DFT results

| Formula | System | Functional | Remark | Energy change from the stoichiometric interface (relative to H2 at 0 K, uncorrected) [eV per H added] |
|---|---|---|---|---|
| (0001)-oriented wurtzite Al<sub>0.67</sub>Sc<sub>0.33</sub>N between shorted (111)-oriented platinum electrodes | 8 cation planes thick, ordered alloy with zigzag chains of the rarer cation, fcc Pt strained to fit the film, abrupt single-domain model, with 1/3 H added for each outermost cation at its top interface, polarized toward the top interface | spin-polarized r²SCAN+rVV10 on geometries relaxed without spin | not checked against measurements; includes any change in the interface's reconstruction | -0.18 |
| MFM capacitor at V = 0 (film: Pca21 Hf<sub>0.5</sub>Zr<sub>0.5</sub>O<sub>2</sub> (001), both electrodes: Mo (110)) | film: ordered alloy of 8 cation planes, electrodes: bcc Mo strained to the film, interfaces: abrupt, single domain, P reference: cubic fluorite, added H at top interface: 1/2 per outermost cation, P direction: toward top interface | LDA on r²SCAN+rVV10 geometries | not checked against measurements; includes any change in the interface's reconstruction | -0.91 |